Calculated properties

| Formula | Theory | Remark | Binding energy of the free neutral atom to the sheet (positive if bound) [eV] |
|---|---|---|---|
| phosphorus adatom on free-standing monolayer hexagonal BN | HSE06 hybrid DFT | lacks dispersion, which matters here; not checked against measurements | 0.01 |
| an adatom of Zr on free-standing monolayer 1T-ZrSe2 | rev-vdW-DF2 | depends on the cell's size; not checked against measurements | 5.88 |
| H-adatom defect on free-standing monolayer GeS in the puckered phase | r2SCAN+rVV10 | not checked against measurements | 1.20 |
| an adatom of Au on free-standing monolayer 1T-SnS2 | r2SCAN+rVV10 | not checked against measurements | 1.99 |
| free-standing 2H-MoSe2 monolayer with an adsorbed C atom | HSE06 hybrid DFT | the same atoms are lower as another defect; not checked against measurements | 2.33 |
| adsorbed Ti atom (Ti_ad) on free-standing monolayer 1T-PtSe2 | HSE06 hybrid DFT | the same atoms are lower as another defect; not checked against measurements | 4.21 |
| free-standing 2H-MoS2 monolayer with an adsorbed F atom | r2SCAN+rVV10 | not checked against measurements | 1.39 |
| an adatom of Os on free-standing monolayer 2H-MoTe2 | r2SCAN+rVV10 | the same atoms are lower as another defect; not checked against measurements | 2.88 |